We ran CCSD(T)//ωB97X-D3(BJ) on the splitting of a free BHCl molecule into neutral BH and Cl fragments (remark: not checked against measurements) and found that its BDE(0 K) is 4.28 eV.